{"formula": "HfWNi4", "sg": "No. 12", "case": "(100) facet, 11.7 Å thin film", "xc": "PBEsol", "electron work function [eV]": 4.98}
{"formula": "AuCu3-type MgPd3", "case": "neutral V_Pd, calculated in a cell of 32 atoms", "xc": "PBEsol", "mean outward displacement of first-shell atoms from the defect site [Å]": -0.037, "largest atomic shift in the host crystal [Å]": 0.061}